DFT results

1. aluminum nitride (AlN), tantalum-for-aluminum substitution, charge 0, spin 1, about C3v symmetry, nucleus: Al with 4 N at 1.87 to 1.92 Å, 2.88 Å from the atom with the most spin, mean of 3 alike: r2SCAN on HSE06 geometries ²⁷Al quadrupolar coupling constant -3.38 MHz, Voronoi spin population of the atom 0.034 electrons